With PBEsol, we obtain for Si: silicon with 1 O and 2 H added, and 1 Si removed, structure 8c3765 a total energy change from the initial state of -0.45 eV.